{"formula": "rhombohedral AlGaPAs", "sg": "#160", "xc": "PBE", "maximum zone-centre phonon frequency ω_max of the modelled cell [1/cm]": 434.3}
{"formula": "tetragonal Ca2ZrTiO6", "sg": "#87", "xc": "MACE-MPA-0 (machine-learned potential)", "maximum zone-centre phonon frequency ω_max of the modelled cell [1/cm]": 799.0}
{"formula": "tetragonal MgZnO2", "sg": "#123", "xc": "PBEsol", "maximum zone-centre phonon frequency ω_max of the modelled cell [1/cm]": 498.6, "formation energy referenced to the Fm-3m phases of MgO and ZnO [meV atom⁻¹]": -8.209}
{"formula": "Cu4AgAl", "sg": "Pm", "xc": "EAM (force field)", "maximum zone-centre phonon frequency ω_max of the modelled cell [1/cm]": 281.9, "formation energy referenced to the P2/m phases of Cu5Al and Ag5Al [meV atom⁻¹]": 24.89}
{"formula": "tetragonal Al2AsP", "sg": "#115", "xc": "PBE", "maximum zone-centre phonon frequency ω_max of the modelled cell [1/cm]": 402.8, "formation energy referenced to the F-43m phases of AlP and AlAs [meV atom⁻¹]": 8.086}
{"formula": "cubic KLaHfTiO6", "sg": "#216", "xc": "PBE", "maximum zone-centre phonon frequency ω_max of the modelled cell [1/cm]": 830.5}
{"formula": "tetragonal Ag2BrCl", "sg": "#123", "xc": "PBE", "maximum zone-centre phonon frequency ω_max of the modelled cell [1/cm]": 141.8, "formation energy referenced to the Fm-3m phases of AgBr and AgCl [meV atom⁻¹]": 4.332}
{"formula": "cubic Al4Sb3P", "sg": "#215", "xc": "PET-OMat-S+D3(BJ) (machine-learned potential)", "maximum zone-centre phonon frequency ω_max of the modelled cell [1/cm]": 370.6}
{"formula": "cubic SiGe7", "sg": "#215", "xc": "LDA", "maximum zone-centre phonon frequency ω_max of the modelled cell [1/cm]": 384.6, "enthalpy of mixing ΔH_mix with respect to pure Fd-3m silicon and Fd-3m germanium [meV atom⁻¹]": 3.603}
{"formula": "W3TeS5", "case": "sheet", "xc": "PET-OMat-S (machine-learned potential)", "maximum zone-centre phonon frequency ω_max of the modelled cell [1/cm]": 412.3}
{"formula": "c-Si", "xc": "LDA", "maximum zone-centre phonon frequency ω_max of the modelled cell [1/cm]": 521.1}
{"formula": "D019 Mg3Al", "xc": "CHGNet 0.3.0 (machine-learned potential)", "maximum zone-centre phonon frequency ω_max of the modelled cell [1/cm]": 213.7, "enthalpy of mixing ΔH_mix with respect to pure P63/mmc magnesium and P63/mmc aluminum [meV atom⁻¹]": -13.98}
{"formula": "HfZrSe6", "case": "sheet", "xc": "r2SCAN", "maximum zone-centre phonon frequency ω_max of the modelled cell [1/cm]": 307.5, "enthalpy of mixing from the two-dimensional end members ZrSe3 and HfSe3 of the same structure type [meV atom⁻¹]": 0.332}
{"formula": "orthorhombic VWO5", "sg": "#51", "xc": "SevenNet-l3i5 (machine-learned potential)", "maximum zone-centre phonon frequency ω_max of the modelled cell [1/cm]": 921.7}
{"formula": "CuAgCr2Ti2S8", "sg": "Imm2", "xc": "MACE-MPA-0 (machine-learned potential)", "maximum zone-centre phonon frequency ω_max of the modelled cell [1/cm]": 355.9, "formation energy referenced to the Imma phases of CuCrTiS4 and AgCrTiS4 [meV atom⁻¹]": 9.169}
{"formula": "monoclinic Mg4S3Te", "sg": "#6", "xc": "r²SCAN+D3(BJ)", "maximum zone-centre phonon frequency ω_max of the modelled cell [1/cm]": 381.1}
{"formula": "InAlSe2", "case": "sheet", "xc": "MACE-MPA-0+D3(BJ) (machine-learned potential)", "maximum zone-centre phonon frequency ω_max of the modelled cell [1/cm]": 383.2}
{"formula": "Sn5PbS4Se2", "sg": "Amm2", "xc": "MACE-MPA-0 (machine-learned potential)", "maximum zone-centre phonon frequency ω_max of the modelled cell [1/cm]": 188.0}
{"formula": "cubic Si5Ge3", "sg": "#215", "xc": "PBEsol", "maximum zone-centre phonon frequency ω_max of the modelled cell [1/cm]": 466.1, "enthalpy of mixing ΔH_mix with respect to pure Fd-3m germanium and Fd-3m silicon [meV atom⁻¹]": 19.34}
{"formula": "WS2", "case": "sheet", "xc": "r2SCAN", "maximum zone-centre phonon frequency ω_max of the modelled cell [1/cm]": 436.3}
{"formula": "Ga6SeS5", "case": "sheet", "xc": "MACE-MPA-0 (machine-learned potential)", "maximum zone-centre phonon frequency ω_max of the modelled cell [1/cm]": 317.2}
{"formula": "tetragonal K2La2Zr3SnO12", "sg": "#107", "xc": "SevenNet-0 (machine-learned potential)", "maximum zone-centre phonon frequency ω_max of the modelled cell [1/cm]": 789.3}
{"formula": "rhombohedral NaLiVBiO6", "sg": "#146", "xc": "revPBE", "maximum zone-centre phonon frequency ω_max of the modelled cell [1/cm]": 726.2, "formation energy referenced to the R3 phases of Li2VBiO6 and Na2VBiO6 [meV atom⁻¹]": -2.088}
{"formula": "orthorhombic KTaO3", "sg": "#38", "xc": "PBE", "maximum zone-centre phonon frequency ω_max of the modelled cell [1/cm]": 886.1}
{"formula": "trigonal In6As2PSb3", "sg": "#157", "xc": "PBE", "maximum zone-centre phonon frequency ω_max of the modelled cell [1/cm]": 281.5, "formation energy referenced to the P3m1 phases of In2PSb and In2AsSb [meV atom⁻¹]": -0.907}
{"formula": "orthorhombic Li4AgAuF10", "sg": "#38", "xc": "PET-MAD-S 1.6 (machine-learned potential)", "maximum zone-centre phonon frequency ω_max of the modelled cell [1/cm]": 618.2}
{"formula": "monoclinic Sc3GaBAlN6", "sg": "#8", "xc": "MACE-MPA-0 (machine-learned potential)", "maximum zone-centre phonon frequency ω_max of the modelled cell [1/cm]": 1038}
{"formula": "tetragonal CaGa2Si2", "sg": "#139", "xc": "MACE-MPA-0 (machine-learned potential)", "maximum zone-centre phonon frequency ω_max of the modelled cell [1/cm]": 216.2}
{"formula": "tetragonal AlIn2GaAs4", "sg": "#111", "xc": "r2SCAN", "maximum zone-centre phonon frequency ω_max of the modelled cell [1/cm]": 338.9, "formation energy referenced to the P-43m phases of In3GaAs4 and Al3GaAs4 [meV atom⁻¹]": 8.469}
{"formula": "Ga6Te3Se2S", "case": "sheet", "xc": "r2SCAN", "maximum zone-centre phonon frequency ω_max of the modelled cell [1/cm]": 300.3}
{"formula": "cubic ZnS", "xc": "PBEsol", "maximum zone-centre phonon frequency ω_max of the modelled cell [1/cm]": 342.1}
{"formula": "ZnCdCu2F8", "sg": "I422", "xc": "PBE", "maximum zone-centre phonon frequency ω_max of the modelled cell [1/cm]": 477.6, "highest spin magnetic moment among all atomic sites [μB]": 0.706}